Simulation summary

compound	symmetry	experiment	functional	result
In3GaTe2Se2	P3m1	-	PET-OMAD-S+D3(BJ) (machine-learned potential)	shear modulus (Hill average) 14.59 GPa; Young's modulus (Hill average) 38.25 GPa; elastic constant C11 63.45 GPa; elastic constant C12 25.30 GPa; elastic constant C13 18.59 GPa; elastic constant C33 53.51 GPa
ilmenite-type ZnGeO3	R-3	-	PET-MAD-S 1.6 (machine-learned potential)	shear modulus (Hill average) 64.56 GPa; Young's modulus (Hill average) 174.1 GPa; elastic constant C11 376.2 GPa; elastic constant C12 163.2 GPa; elastic constant C13 99.21 GPa; elastic constant C33 282.1 GPa
HfV3C4	C2/m	-	GFN1-xTB (tight binding)	shear modulus (Hill average) 106.3 GPa; Young's modulus (Hill average) 272.7 GPa; Poisson's ratio (Hill average) 0.283; longitudinal speed of sound in a polycrystal 6.450 km/s; transverse speed of sound in a polycrystal 3.549 km/s; elastic Debye temperature 559.4 K
Mg2SnO4	Pbam	Mg2SnO4 (spinel, Fd-3m): longitudinal speed of sound 6.83 km/s (polycrystal)	PBE	shear modulus (Hill average) 76.82 GPa; Young's modulus (Hill average) 192.7 GPa; energy relative to the Imma structure 41.53 meV/atom; Poisson's ratio (Hill average) 0.254; longitudinal speed of sound in a polycrystal 6.992 km/s
MgZnSe2	R3m	-	PBEsol	shear modulus (Hill average) 19.96 GPa; Young's modulus (Hill average) 53.43 GPa; elastic constant C11 87.58 GPa; elastic constant C12 40.65 GPa; elastic constant C13 35.74 GPa
In3GaAs2Bi2	P-4m2	-	MACE-MPA-0+D3(BJ) (machine-learned potential)	shear modulus (Hill average) 15.54 GPa; Young's modulus (Hill average) 42.25 GPa; elastic constant C11 72.57 GPa; elastic constant C12 30.20 GPa; elastic constant C13 44.95 GPa; elastic constant C33 65.44 GPa
InScN2	Cm	-	PET-OMAD-S (machine-learned potential)	shear modulus (Hill average) 40.24 GPa; Young's modulus (Hill average) 109.6 GPa
Al5PAs2Sb2	Cm	-	PBE	shear modulus (Hill average) 35.80 GPa; Young's modulus (Hill average) 89.88 GPa